Simulation summary

Formula & Symmetry & Method & Shear modulus [GPa] & Young modulus [GPa] \\
\hline
InGaAsP & I212121 & r2SCAN & 40 & 102 \\
ThTiO4 & I41/a, #88 & r2SCAN & 45 & 124 \\
Sr2BiScO6 & P21/c, #14 & r2SCAN & 78 & 197 \\
Zn3BeSi2O8 & C2, #5 & r2SCAN & 56 & 150 \\
Al4SnGeTe2 & I-42m, #121 & r²SCAN+rVV10 & 30 & 76 \\
MgAl2Zr6N9 & R3m, #160 & r2SCAN & 126 & 319 \\
infinite-layer CaCuO2 & - & r²SCAN+U+rVV10 & 77 & 196 \\
SmMg3Bi & P4/nmm, #129 & PBEsol & 17 & 45 \\
AlZrTe & P4/nmm, #129 & r²SCAN+rVV10 & 50 & 127 \\
CaZn2Al2Ge2 & P-3m1 & r2SCAN & 46 & 111 \\
Sc3C4 & P4/n, #85 & r2SCAN & 88 & 218 \\
Ga2AlP3 & P63mc & r2SCAN & 55 & 137 \\